First-principles data

According to PBEsol, Mg6TiNb2Pb3 (C2/m, monoclinic) has a D(E) averaged from about 0.4 eV below to about 0.4 eV above E_F of 0.699 states/eV per atom, a Hill shear modulus of 44.94 GPa, a Hill-averaged Young's modulus of 112.5 GPa, a maximum phonon frequency at Γ (simulation cell) of 294.7 cm⁻¹, a mixing energy relative to Mg2TiPb and Mg2NbPb in the P4/mmm structure of -2.619 meV atom⁻¹ and a ν_H of 0.252.